{"formula": "Sr₂PtPd₃", "sg": "R3̄m, #166", "xc": "DFT-r2SCAN", "basal-plane resistivity due to electron-phonon scattering at 300 K [micro-ohm cm]": 30.40, "phonon resistivity ρ_ph parallel to c at T = 300 K [micro-ohm cm]": 18.42, "electron-phonon interaction constant lambda": 0.211, "mean free path l_e of conduction electrons at 300 K [nm]": 9.636}
{"formula": "Sr3CaCu2", "sg": "P4/mmm", "xc": "DFT-r2SCAN", "basal-plane resistivity due to electron-phonon scattering at 300 K [micro-ohm cm]": 28.47, "phonon resistivity ρ_ph parallel to c at T = 300 K [micro-ohm cm]": 24.39, "electron-phonon interaction constant lambda": 0.337, "mean free path l_e of conduction electrons at 300 K [nm]": 7.191}
{"formula": "Ru₅Al", "sg": "P6̄2m, #189", "xc": "DFT-r2SCAN", "basal-plane resistivity due to electron-phonon scattering at 300 K [micro-ohm cm]": 65.82, "phonon resistivity ρ_ph parallel to c at T = 300 K [micro-ohm cm]": 67.80, "electron-phonon interaction constant lambda": 1.046, "mean free path l_e of conduction electrons at 300 K [nm]": 1.588}
{"formula": "V₆Sn₂O", "sg": "P3̄m1, #164", "case": "with the lattice vectors of Ti₆Sn₂O", "xc": "DFT-PBEsol", "remark": "doubtful", "basal-plane resistivity due to electron-phonon scattering at 300 K [micro-ohm cm]": 170.5, "phonon resistivity ρ_ph parallel to c at T = 300 K [micro-ohm cm]": 109.1, "electron-phonon interaction constant lambda": 0.565, "mean free path l_e of conduction electrons at 300 K [nm]": 1.761}